{"compound": "H interstitial near the nitrided SiO2/4H-SiC interface on the polar (0001) and (000-1) faces", "system": "defect 0.3 Å deep in amorphous SiO2 from interface no. 2, nitridated SiO2 on the C face of (000-1) 4H-SiC, bonding to 1 N at net charge +1 and 1 C at -1", "method": "HISS", "remark": "one site in one model; includes a wider rearrangement of the stack; its rebonding leaves an atom further out short of a bond; the same calculation in HSE06 missed its lab check", "ε(+1/-1) − E_VBM, 4H-SiC [eV]": 1.87}